{"compound": "pristine Cu(111)", "system": "surface Cu atom (bonded to 9 Cu, and to N of the adsorbate; 0.2 Å above the adsorbate-free surface's top heavy atom; one of 2 alike) beside the adsorbed product of the step SiMe3(NMe2) → SiMe3* + NMe2*, coverage 1.14 per nm²", "method": "r2SCAN ΔSCF on r2SCAN+rVV10 geometries", "remark": "its lab check passed, but had no case like this; the product may have lower forms", "binding energy of the Cu 2p3/2 photoemission line (zero at the Fermi level, calibrated using one measured line) [eV]": 932.46, "Cu 2p3/2 BE shift from the substrate signal [eV]": -0.34, "Cu 2p3/2 BE shift from the substrate line (initial-state part only) [eV]": -0.21, "final-state component of the Cu 2p3/2 CLS (referenced to the substrate line) [eV]": -0.13}